When a C atom (bonded to H and 3 C; one of 3 alike) of intact adsorbed La(iPrCp)3 on SiO2(101) (α-cristobalite, single SiOH: 4.9 nm⁻²) (adsorbate coverage of 0.61 per nm²) is calculated with HSE06 ΔSCF on r2SCAN+rVV10 geometries (remark: its lab check passed, but had no case like this), the C 1s core ionization energy (relative to the vacuum level of the surface with no adsorbate, calibrated using one experimental peak) is 290.11 eV.
When a C atom (in CH3Al; bonded to 3 H and Al) of reacted AlHMe2 (split into CH4Al (on Ru) and CH3 (on Ru)) on Ru(0001) (clean surface) (adsorbate coverage of 0.99 per nm²) is calculated with PBEsol ΔSCF on r2SCAN+rVV10 geometries (remark: its lab check passed, but had no case like this; other products may be lower), the Fermi-referenced C 1s XPS binding energy calibrated to a single measured peak is 283.44 eV.
We ran r2SCAN ΔSCF on r2SCAN+rVV10 geometries on a C atom (bonded to 2 C and Si) of intact adsorbed SiPh(OMe)3 on hydroxylated monoclinic HfO2(-111) surface (2.3 terminal OH/nm², 2.3 bridging OH/nm²) (adsorbate coverage of 0.76 per nm²) (remark: its lab check passed, but had no case like this) and found that its C 1s core ionization energy (relative to the vacuum level of the surface with no adsorbate, calibrated using one experimental peak) is 288.73 eV.
We ran r2SCAN ΔSCF on r2SCAN+rVV10 geometries on a C atom (in C2H5; bonded to 2 H and C, and to 2 Mo of the surface) of reacted ZnEt2 (split into C2H5Zn (on Mo) and C2H5 (on Mo)) on Mo(110), with half a layer of O in threefold hollows (2×1) (coverage 0.89 per nm²) (remark: its lab check passed, but had no case like this; other products may be lower) and found that its Fermi-referenced C 1s XPS binding energy calibrated to a single measured peak is 283.46 eV.
We ran HSE06 ΔSCF on r2SCAN+rVV10 geometries on a C atom (in CH3; bonded to 3 H, and to N of the surface) of reacted CH2 (turned into CH3 (with H from the slab, on N)) on NH2- and NH-covered beta-phase Si3N4(0001) (6.0 and 6.0 per nm², respectively) (adsorbate coverage of 0.67 per nm²) (remark: its lab check passed, but had no case like this; other products may be lower) and found that its C 1s core ionization energy (relative to the vacuum level of the surface with no adsorbate, calibrated using one experimental peak) is 289.86 eV.
We ran r2SCAN ΔSCF on r2SCAN+rVV10 geometries on a C atom (bonded to H, 2 C and Mg; C-C 1.40 to 1.45 Å, C-Mg 2.50 Å) of intact adsorbed MgCp2 on clean (0001) face of Al2O3 in the alpha phase (adsorbate coverage of 0.73 per nm²) (remark: its lab check passed, but had no case like this; partly dissociated, with a bond stretched by over 18%) and found that its C 1s core ionization energy (relative to the vacuum level of the surface with no adsorbate, calibrated using one experimental peak) is 288.81 eV.